DFT results

Crystal	Space group	Functional	Net moment [μB per atom]
Mn3HF5	I4_1md	r2SCAN+U	0.00